Calculated properties

GW (G0W0@PBEsol) run on SnSiO4 (Cmmm), +2% biaxial strain in the (001) plane finished: calculated band-gap energy = 3.8 eV
HSE06 run on Rb4CuPBr3 (P-6m2), at 2 GPa finished: calculated band-gap energy = 0.0 eV
PBE run on ordered ZnSe0.75Te0.25, two-dimensional (2D) nanosheet finished: calculated band-gap energy = 1.6 eV
LDA run on ordered W0.5Mo0.5O3 (Imma), +3.6% [001] uniaxial strain (remark: doubtful: the gap is so narrow that the bands may be crossed or inverted) finished: calculated band-gap energy = 0.1 eV